Computed values

r2SCAN+rVV10 run on hydrogen-terminated Si(111) surface with one H atom bonded to each topmost Si, reaction Si-H* + SiCl4 → Si-SiCl3* + HCl (ligand exchange on a hydrogen-ended surface), 1.15 nm² cell finished: outward dipole moment of the cell at the transition state relative to the unreacted surface = -0.30 e Å, q_Hirshfeld(reacting H) at the TS = -0.04 e, q_Hirshfeld(reacting Cl) at the TS = -0.17 e, net change over the step in the simulation cell's out-of-plane dipole (positive outwards, initial surface to final surface, any gas-phase product removed) = -0.19 e Å